Calculated properties

Within r2SCAN molecular dynamics, the recoil ejection of CuH from the surface of initially bare Cu(111), then modified (added H: 4.6 per nm²) (kick along the outward normal to the group CuH as a whole with ligands that it shared with its neighbours, which has 9 Cu-Cu, 1 Cu-H and 2 H-Cu bonds to the surface and whose Cu lies 0.91 Å below the highest atom, 0.66 nm² cell at 0 K, one trajectory after a recoil of 5.276 eV) is found to have a kinetic energy of CuH along the surface normal at t = 136.3 fs of 0.55 eV.